First-principles data

Within optB88-vdW, TaAu (Pmmn) is found to have an electronic density of states near the Fermi level (within about 0.2 eV) of 0.472 states/eV per atom and an average Fermi velocity of 4.376 10⁵ m/s.

RhRu (Pm-3m) was studied in optB88-vdW, where its electronic density of states near the Fermi level (within about 0.2 eV) equals 2.043 states/eV per atom, its average Fermi velocity equals 3.068 10⁵ m/s, its spin polarization near EF equals -19.12 % and its maximum atom-resolved spin moment equals 0.434 μB.

L12 Pt3In (Pm-3m) ((111) biaxial strain, ε = +0.8%) was studied in r2SCAN+D3(BJ), where its electronic density of states near the Fermi level (within about 0.2 eV) equals 0.708 states/eV per atom, its average Fermi velocity equals 4.237 10⁵ m/s, its strain energy per atom equals 2.217 meV atom⁻¹ and its mean in-plane stress (negative in compression) equals 2.713 GPa.

VWS4 (Amm2) was studied in r2SCAN+rVV10, where its electronic density of states near the Fermi level (within about 0.2 eV) equals 0.169 states/eV per atom, its spin polarization near EF equals -69.51 % and its maximum atom-resolved spin moment equals 0.990 μB.

Within mBEEF, SnGe (C2/m) (at 2 GPa) is found to have an electronic density of states near the Fermi level (within about 0.2 eV) of 0.009 states/eV per atom.

Within r2SCAN+D3(BJ), YPd4Ag (F-43m) is found to have an electronic density of states near the Fermi level (within about 0.2 eV) of 0.746 states/eV per atom.

ZrV2Mo3 (Cmmm) was studied in DFT-PBEsol, where its electronic density of states near the Fermi level (within about 0.2 eV) equals 1.004 states/eV per atom, its Voigt–Reuss–Hill shear modulus equals 50.63 GPa, its VRH-averaged elastic modulus E equals 140.2 GPa, its direction-averaged ωp equals 6.883 eV, its directionally averaged resistivity–mean free path product equals 6.051 10⁻¹⁶ Ω m² and its isotropic Poisson ratio (VRH) equals 0.384.

YCo2BSi (I4mm) (at the lattice parameters of ScCo2BSi) was studied in DFT-HSE06, where its electronic density of states near the Fermi level (within about 0.2 eV) equals 0.248 states/eV per atom.

MgCuAl (P-62m) was studied in MS1, where its electronic density of states near the Fermi level (within about 0.2 eV) equals 0.357 states/eV per atom.

Within r2SCAN+SOC, Pt2AgB (R3m) is found to have an electronic density of states near the Fermi level (within about 0.2 eV) of 0.234 states/eV per atom and an average Fermi velocity of 6.868 10⁵ m/s.

Sc4N2SbTe (P-6m2) was studied in vdW-DF2, where its electronic density of states near the Fermi level (within about 0.2 eV) equals 0.762 states/eV per atom.

In the lab, unstrained Fe3Ga (Fm-3m) shows an ordered moment of 1.5 μB (for Fe, 298 K, site A). Within DFT-r2SCAN, L12 Fe3Ga ((001) biaxial strain, ε = -2%) is found to have an electronic density of states near the Fermi level (within about 0.2 eV) of 0.404 states/eV per atom, an average Fermi velocity of 3.572 10⁵ m/s, a spin polarization near EF of -42.01 %, a maximum atom-resolved spin moment of 2.601 μB, a strain energy per atom of 4.425 meV atom⁻¹ and a mean in-plane stress (negative in compression) of -3.137 GPa.

ScRhPt2 (P4/mmm) was studied in r2SCAN+rVV10, where its electronic density of states near the Fermi level (within about 0.2 eV) equals 0.779 states/eV per atom and its average Fermi velocity equals 4.564 10⁵ m/s.

Sn7C (Pmm2) was studied in DFT-HSE06, where its electronic density of states near the Fermi level (within about 0.2 eV) equals 0.091 states/eV per atom.

Ni3Pb (P63/mmc) was studied in DFT-HSE06, where its electronic density of states near the Fermi level (within about 0.2 eV) equals 0.343 states/eV per atom, its Voigt–Reuss–Hill shear modulus equals 59.15 GPa, its VRH-averaged elastic modulus E equals 158.0 GPa, its elastic stiffness c11 equals 249.8 GPa, its elastic stiffness c12 equals 113.8 GPa and its elastic stiffness c13 equals 111.0 GPa.

TiRhCuGa (F-43m) was studied in DFT (LDA), where its electronic density of states near the Fermi level (within about 0.2 eV) equals 0.804 states/eV per atom and its average Fermi velocity equals 2.797 10⁵ m/s.